Simulation summary

With r2SCAN+rVV10, we obtain for Li<sub>2</sub>MnI<sub>4</sub> (space group Cmmm) a ρ of 4.60 g/cc, an energy relative to the most stable decomposition products of 1 meV atom⁻¹ and a cohesive energy per atom of 2.92 eV per atom.

Calculations on beryllium metaphosphate (space group P6<sub>1</sub>) with r2SCAN yield an ε<sub>∞</sub> (r2SCAN) of 1.96.